When an O atom (bonded to O and Si of the surface; accepting an H bond from O) of adsorbed atomic O on α-cristobalite SiO2(101) with 2.4 OSiMe3 and 2.4 OH per nm² (coverage 0.61 per nm²) is calculated with PBEsol ΔSCF on r2SCAN+rVV10 geometries (remark: its lab check passed, but had no case like this; one of several forms of this termination; at best metastable, as a reacted form is lower; a bond of the surface opens; less sure, as electrons probably drifted into a level that the hole pulls down), the core-level O 1s binding energy (from the vacuum level of the adsorbate-free surface, calibrated to one measured line) is 538.30 eV and the core-level O 1s binding-energy shift (relative to the substrate's own line) is 1.08 eV.